Formula & Symmetry & Case & observed & Functional & Remark & Result \\
\hline
monoclinic lithium manganese(III) oxide (LiMnO$_{2}$) & P2/c & at p = 2 GPa & - & PBE & - & longest distance from Li to its first shell of neighbours 2.314 Å; change in volume -2.120 % \\
molybdenum sulfide selenide (MoSeS) & - & two-dimensional crystal & - & r²SCAN+rVV10 & doubtful & ionization energy 5.51 eV \\
tetragonal germanium diselenide (GeSe$_{2}$) & I$\bar{4}$2d & - & GeSe2 (P21/c): band gap = 2.5 eV (crystalline) & PBE & - & calculated smallest direct gap 1.684 eV \\
tetragonal AlLa$_{2}$MnO$_{6}$ & P4/mmm & at p = 16 GPa & - & SCAN & doubtful & spin polarisation near the Fermi level -47.04 % \\